* Hf2Zr3Sb3 [P6_3/mcm], neutral H interstitial defect, pure-element reservoirs, 32-atom supercell: r2SCAN+D3(BJ)-ATM defect formation energy -0.94 eV
* Au6In [P4/mmm], Mg incorporated on the In sublattice, 1/4 substitution: MS0 (remark: doubtful: it includes the strain energy of another functional's geometry) substitution energy -1.38 eV
* Ag2Al [P4/nmm], (101) surface, 11.1 Å film: AM05 (remark: doubtful: it includes the strain energy of another functional's geometry) surface energy 1.19 J/m²
* β′-Mg9Si5, Pb incorporated on the Mg sublattice (4-fold site), 1/18 substitution: DFT-r2SCAN substitution energy 1.57 eV
* CaIn2PbCl6 [R3], neutral Xe interstitial defect, pure-element reservoirs, 30-atom supercell: OFR2 (remark: doubtful: it includes the strain energy of another functional's geometry) defect formation energy 0.41 eV
* Nb2VAu [P4/mmm], (110) surface, film thickness 4.6 Å: DFT-r2SCAN work function 4.22 eV
* ZrIrGa5 [P4/mmm], neutral antisite Ir on the Ga sublattice (11-fold site), pure-element reservoirs, 28-atom supercell: DFT-PBEsol defect formation energy 0.07 eV
* Ba2SeH2 [P-3m1], (10-11) surface, film thickness 6.9 Å: DFT (LDA) electron affinity 1.99 eV
* SnSSe [I2_12_12_1], As incorporated on the Se sublattice, 25% As-doped: LAK net spin moment of the cell 1 μB, largest spin moment on one atom 0.410 μB
* WMo2Al [P4_2/mmc], neutral antisite Mo on the Al sublattice, pure-element reservoirs, 32-atom supercell: DFT-r2SCAN defect formation energy 1.84 eV
* TaAu2Cu, (110) film, about 8 Å thick, with Ag for the outermost Au: DFT-PBEsol density of states within about 0.2 eV of the Fermi level 0.708 states/eV per atom
* W2NiB2 [Immm], Al incorporated on the B sublattice, 1/14 substitution: SOGGA11 (remark: doubtful: it includes the strain energy of another functional's geometry) substitution energy 2.04 eV